Task: estimate the DFT-r2SCAN result for TiVMo<sub>4</sub> (space group P4/mmm).
Answer: magnitude of e²qQ/h at the V site 0.909 MHz and max. NQR freq. (V) 0.195 MHz

Q: What does r2SCAN+rVV10 give for As1 Br6 Li1 Tl2 (space group R-3, no. 148)?
A: The zz component of the Li electric-field-gradient tensor in its principal axis system is 0.007 ×10²¹ V/m², the (V<sub>xx</sub> − V<sub>yy</sub>)/V<sub>zz</sub> at the Li site is 0.00, the magnitude of e²qQ/h at the Li site is 0.0070 MHz, the max. NQR freq. (Li) is 0.0035 MHz, the zz component of the Tl electric-field-gradient tensor in its principal axis system is 5.87 ×10²¹ V/m² and the (V<sub>xx</sub> − V<sub>yy</sub>)/V<sub>zz</sub> at the Tl site is 0.00.